First-principles data

* cubic TiW(110) [bcc (110)]/body-centered cubic V(110): r2SCAN+rVV10 work of separation 5.12 J/m2, closest atomic contact across the interface 2.47 angstrom, ΔΦ (TiW relative to V) -0.384 eV
* BiOI on SnSe2: r2SCAN+rVV10 with HSE06 band edges (remark: this method failed a lab check: barrier for holes) valence band discontinuity ΔE_v (positive if higher in SnSe2) 0.310 eV
* antifluorite Na2O(111)/cubic ThO2(111) heterojunction, fit 2: r2SCAN+rVV10 with HSE06 band edges valence band discontinuity ΔE_v (positive if higher in Na2O) 2.33 eV, conduction band discontinuity ΔE_c (positive if higher in Na2O) -0.112 eV
* post-perovskite CaPtO3(110)/cubic CsBr(110): r2SCAN+rVV10 work of separation 0.627 J/m2, closest atomic contact across the interface 2.57 angstrom, potential step due to the interface dipole 0.985 eV
* body-centered cubic Mo(110)/chalcopyrite AgAlTe2(101) interface, fit 2: r2SCAN+rVV10 with HSE06 band edges (remark: this method failed a lab check: a barrier's change between two metals on one substrate) Φ_Bn 1.33 eV, Φ_Bp 0.628 eV
* pyrite CuS2(100)/rhombohedral LiPb(10-11): r2SCAN+rVV10 work of separation 1.43 J/m2, closest atomic contact across the interface 2.37 angstrom, ΔΦ (CuS2 relative to LiPb) 2.34 eV
* ordered In0.75Ga0.25N (space group Cm): derived from HSE06 and from an estimate of the branch point (r2SCAN) shifted CNL position E_CNL − E_C 0.679 eV
* (102)-oriented NiCaN surface (space group P42/mmc), spin polarization neglected: r2SCAN specific surface energy 1.5 J/m2
* hexagonal MoSe2(0001)/columbite-type MgNb2O6(100): r2SCAN+rVV10 work of separation 0.476 J/m2, closest atomic contact across the interface 2.66 angstrom, potential step due to the interface dipole 0.0422 eV
* NaCdAlF6 (space group Pnma): r2SCAN MCIA on the germanium (001) substrate for mismatch up to 2% 225 Å², misfit strain for the best simple lattice match to Ge(001) 10.1 %
* Nowotny–Juza LiZnN(110)/cubic BaSnO3(110): r2SCAN+rVV10 work of separation 2.08 J/m2, closest atomic contact across the interface 1.76 angstrom, potential step due to the interface dipole -1.38 eV
* bilayer with Sb2Te3 on top of InSe: r2SCAN+rVV10 with HSE06 band edges conduction band discontinuity ΔE_c (positive if higher in Sb2Te3) -0.462 eV